First-principles data

Calculations on the initial uptake of bis(cyclopentadienyl)ruthenium after the inhibitor 3-hexyne (100 Pa; a full layer wherever it stays) on TiN(100) (bare) vs. a-Si3N4 (NH2: 4.3 nm⁻², NH: 4.3 nm⁻²) (gas-phase precursor at a pressure of 10 Pa) with transition-state theory on rev-vdW-DF2//r²SCAN+rVV10 (no better than guessing on published processes) (remark: this method missed its lab check on sticking probabilities; first steps on ideal surfaces, not a film's selectivity; one patch of a glass that a learned potential made; the slab has a lower form; this approach missed its lab check on selectivity; uptake on TiN(100) is rough) yield an orders of magnitude in uptake-rate ratio, TiN(100) over Si3N4, at 350 °C of -4.5.